DFT results

At the r²SCAN level, In2O in P4/nmm shows an atomic volume of 21.1 A^3/atom.
According to r²SCAN, Al2HfN3 in P6_3mc has an atomic volume of 11.1 A^3/atom.
At the r²SCAN level, Y2Mn4GaGe3 in Amm2 shows an atomic volume of 18.1 A^3/atom.
At the r²SCAN level, Ca3Hf2Ge in Pmmn shows an atomic volume of 30.4 A^3/atom.
According to r²SCAN+rVV10, TbSn3Bi5 in P2/m (spin-restricted) has an atomic volume of 31.0 A^3/atom.
At the r²SCAN level, Cr2InAs3 in P-6m2 shows an atomic volume of 18.7 A^3/atom.
According to PBEsol, Ca3La2Fe2Nb2As2N6S in I4/mmm has an atomic volume of 15.8 A^3/atom.
According to r²SCAN, Sr3Y2Si3 in P2_1/c has an atomic volume of 30.7 A^3/atom.